According to DFT-PBEsol, neutral Cu_Al (next to 5 Cu and 1 Ru) in RuCu4Al5 (Cm, monoclinic) (30-atom simulation cell, with respect to the elemental phases) (remark: doubtful: a label or description may not fit the structure that was computed) has a formation enthalpy of 0.75 eV.
According to DFT-HSE06, SnGe2 (I-4m2, tetragonal) (remark: doubtful: it includes the strain energy of another functional's geometry) has a ΔEf of 0.05 eV atom⁻¹.